With DFT-r2SCAN, we obtain for cleavage through a sheet of Hf on Mo sites in the (100) plane of Mo (#229) (Γ_Hf = 2.52 nm⁻² (1 per 4 primitive 2D cells), cell charge q = 0, cleaved between atomic planes spaced by 1.58 Å) (remark: r2SCAN probably overstates the clean faces' magnetism) an unrelaxed separation energy at an opening displacement of 0.25 Å of 0.433 J/m2, an unrelaxed separation energy at an opening displacement of 0.45 Å of 1.138 J/m2, an unrelaxed separation energy at an opening displacement of 0.61 Å of 1.783 J/m2, an unrelaxed separation energy at an opening displacement of 0.65 Å of 1.947 J/m2, an unrelaxed separation energy at an opening displacement of 0.9 Å of 2.939 J/m2 and an unrelaxed separation energy at an opening displacement of 1.4 Å of 4.552 J/m2.
With DFT-r2SCAN, we obtain for cleavage on the (100) plane of Be1 Se1 (#216) (fracture surfaces ending in Se and Be layers respectively, originally 1.29 Å apart) an unrelaxed separation energy at an opening displacement of 0.15 Å of 0.085 J/m2, an unrelaxed separation energy at an opening displacement of 0.3 Å of 0.315 J/m2, an unrelaxed separation energy at an opening displacement of 0.45 Å of 0.658 J/m2, an unrelaxed separation energy at an opening displacement of 0.6 Å of 1.077 J/m2, an unrelaxed separation energy at an opening displacement of 0.8 Å of 1.707 J/m2 and an unrelaxed separation energy at an opening displacement of 0.9 Å of 2.037 J/m2.
Calculations on cleavage on the (100) plane of BaZrO3 (Pm-3m) (cubic perovskite structure, cut between atomic planes 2.10 Å apart, with Zr and O outermost on one side and Ba and O on the other) with DFT-r2SCAN yield an unrelaxed separation energy at an opening displacement of 1.4 Å of 1.907 J/m2, an unrelaxed separation energy at an opening displacement of 1.9 Å of 2.217 J/m2, an unrelaxed separation energy at an opening displacement of 2.6 Å of 2.417 J/m2 and an unrelaxed separation energy at an opening displacement of 3.6 Å of 2.507 J/m2.
With DFT-r2SCAN, we obtain for cleavage through a sheet of interstitial H in the (110) plane of Nb (Im-3m) (3.24 H per nm² or 1 per 4 primitive cells of the plane, neutral cell, cut between atomic planes 2.34 Å apart) a decohesion energy for complete rigid separation of 4.457 J/m2.
With DFT-r2SCAN, we obtain for cleavage on the (111) plane of Pb1 Te1 (#225) (fracture surfaces ending in Te and Pb layers respectively, originally 1.89 Å apart) an unrelaxed separation energy at an opening displacement of 1.05 Å of 0.750 J/m2, an unrelaxed separation energy at an opening displacement of 1.4 Å of 1.085 J/m2, an unrelaxed separation energy at an opening displacement of 1.9 Å of 1.467 J/m2, an unrelaxed separation energy at an opening displacement of 2.6 Å of 1.773 J/m2 and an unrelaxed separation energy at an opening displacement of 3.6 Å of 1.950 J/m2.
Calculations on cleavage through a sheet of Ni on Ru sites in the (0001) plane of Ru (#194) (Γ_Ni = 3.95 nm⁻² (1 per 4 primitive 2D cells), cell charge q = 0, cleaved between atomic planes spaced by 2.13 Å) with DFT-r2SCAN yield an unrelaxed separation energy at an opening displacement of 0.25 Å of 0.460 J/m2, an unrelaxed separation energy at an opening displacement of 0.45 Å of 1.154 J/m2, an unrelaxed separation energy at an opening displacement of 0.52 Å of 1.415 J/m2, an unrelaxed separation energy at an opening displacement of 0.65 Å of 1.896 J/m2, an unrelaxed separation energy at an opening displacement of 0.9 Å of 2.758 J/m2 and an unrelaxed separation energy at an opening displacement of 1.4 Å of 4.049 J/m2.
Calculations on cleavage on the (100) plane of Al3 Zr1 (#139) (D0_23, cut across a 2.00 Å interplanar spacing, both faces terminated by Zr and Al together) with DFT-r2SCAN yield an unrelaxed separation energy at an opening displacement of 1.05 Å of 2.127 J/m2, an unrelaxed separation energy at an opening displacement of 1.4 Å of 2.772 J/m2, an unrelaxed separation energy at an opening displacement of 1.9 Å of 3.251 J/m2, an unrelaxed separation energy at an opening displacement of 2.6 Å of 3.476 J/m2, an unrelaxed separation energy at an opening displacement of 3.6 Å of 3.574 J/m2 and a decohesion energy for complete rigid separation of 3.632 J/m2.
With DFT-r2SCAN, we obtain for cleavage on the (100) plane of Ni1 Si1 (#62) (structure type: MnP, cell edges: b < a < c, plane spacing at cut: 0.73 Å, termination: Si (both sides)) an unrelaxed separation energy at an opening displacement of 1.4 Å of 3.730 J/m2, an unrelaxed separation energy at an opening displacement of 1.9 Å of 4.348 J/m2, an unrelaxed separation energy at an opening displacement of 2.6 Å of 4.681 J/m2, an unrelaxed separation energy at an opening displacement of 3.6 Å of 4.853 J/m2 and a decohesion energy for complete rigid separation of 4.900 J/m2.
With DFT-r2SCAN, we obtain for cleavage on the (111) plane of O3 Sr1 Ti1 (#221) (cubic perovskite, a cut that splits one atomic plane's atoms between the two sides, O outermost on one side and Sr and O on the other) (remark: in r2SCAN the structure is unstable, or nearly so, even before it's strained; may depend on the slab's thickness; this cut was chosen for its relaxed work, and a flat one may break fewer bonds) a decohesion energy for complete rigid separation of 5.469 J/m2.
With DFT-r2SCAN, we obtain for cleavage through a sheet of V on Ir sites in the (111) plane of Ir (#225) (Γ_V = 3.91 nm⁻² (1 per 4 primitive 2D cells), cell charge q = 0, cleaved between atomic planes spaced by 2.22 Å) a decohesion energy for complete rigid separation of 5.533 J/m2.
With DFT-r2SCAN, we obtain for cleavage through a sheet of S on Si sites in the (111) plane of CoSi2 (Fm-3m) (fluorite-type structure, 2.05 S per nm² or 1 per 4 primitive cells of the plane, neutral cell, cut between atomic planes 1.53 Å apart, with Si outermost on both sides) an unrelaxed separation energy at an opening displacement of 0.25 Å of 0.376 J/m2, an unrelaxed separation energy at an opening displacement of 0.4 Å of 0.760 J/m2, an unrelaxed separation energy at an opening displacement of 0.45 Å of 0.893 J/m2, an unrelaxed separation energy at an opening displacement of 0.65 Å of 1.400 J/m2, an unrelaxed separation energy at an opening displacement of 0.9 Å of 1.929 J/m2 and an unrelaxed separation energy at an opening displacement of 1.4 Å of 2.503 J/m2.
With DFT-r2SCAN, we obtain for cleavage on the (0001) plane of Cd (#194) (cut across the 2.90 Å interlayer gap) an unrelaxed separation energy at an opening displacement of 0.15 Å of 0.012 J/m2, an unrelaxed separation energy at an opening displacement of 0.3 Å of 0.042 J/m2, an unrelaxed separation energy at an opening displacement of 0.45 Å of 0.083 J/m2, an unrelaxed separation energy at an opening displacement of 0.6 Å of 0.128 J/m2, an unrelaxed separation energy at an opening displacement of 0.68 Å of 0.154 J/m2 and an unrelaxed separation energy at an opening displacement of 0.8 Å of 0.192 J/m2.